W₃CoNi₄ in P4/mmm, on the lattice of Fe3CoNi4 by LDA -> total magnetic moment per atom 0.24 μB/atom
Ta₂MnPd₉ in I4/mmm, -2.4% uniaxial strain along [100] by r2SCAN (remark: not the ground state) -> total magnetic moment per atom 0.42 μB/atom
PdNi₃B₂ in Fmm2, -2% uniaxial strain along [100] by r2SCAN -> mean density of states in a window of roughly ±0.2 eV centred on EF 0.573 states/eV per atom, E_strained − E_unstrained 3.126 meV per atom, σ_uniaxial (tensile > 0) -5.056 GPa
TaMoCo₅Rh in P4/mmm by LDA -> calculated band gap 0.00 eV
CsKTi2O12I2 in C2, +1.6% biaxial strain in the (001) plane by PET-MAD-S 1.6+D3(BJ) (machine-learned potential) -> mean atomic volume 16.7 Å^3/atom
rock-salt indium arsenide in Fm3̄m, at 1 GPa by PBEsol -> elastic constant C44 16.80 GPa, Poisson's ratio (Voigt–Reuss–Hill average) 0.329, longitudinal sound speed in the polycrystalline material 4.067 km/s, polycrystalline transverse sound velocity 2.052 km/s, Debye temperature from elastic constants 243.4 K; vs measured: InAs (F-43m) at ambient pressure: Poisson's ratio = 0.3, longitudinal speed of sound = 4.35 km/s, transverse speed of sound = 2.35 km/s; InAs (sphalerite, F-43m) at ambient pressure: Debye temperature = 249 K (0 K)
tricalcium silicate in I4/mcm by mBJ -> directional harmonic mean hole mass ⟨1/mh*⟩⁻¹ 1.570 m_0
InAu₂SnBi in C2/m by r2SCAN -> mean atomic volume 25.3 Å^3/atom